## single O2 molecule on free-standing 1L h-BN with a triangular N-centred four-atom vacancy whose 6 edge atoms are replaced by O, transition-state structure for through-plane transport
r²SCAN+rVV10 results
harmonic wavenumber of the guest with the sheet held still (highest mode): 1662 cm-1
harmonic wavenumber of the guest with the sheet held still (2nd highest mode): 243 cm-1
harmonic wavenumber of the guest with the sheet held still (3rd highest mode): 235 cm-1
harmonic wavenumber of the guest with the sheet held still (4th highest mode): 209 cm-1
harmonic wavenumber of the guest with the sheet held still (5th highest mode): 204 cm-1

## one N2 molecule on free-standing graphene with a divacancy whose 4 rim atoms are replaced by O, transition-state structure for through-plane transport
r²SCAN+rVV10 results
harmonic wavenumber of the guest with the sheet held still (highest mode): 2447 cm-1
harmonic wavenumber of the guest with the sheet held still (2nd highest mode): 416 cm-1
harmonic wavenumber of the guest with the sheet held still (3rd highest mode): 395 cm-1
harmonic wavenumber of the guest with the sheet held still (4th highest mode): 348 cm-1
harmonic wavenumber of the guest with the sheet held still (5th highest mode): 275 cm-1
imaginary wavenumber along the path with the sheet held still: 168 cm-1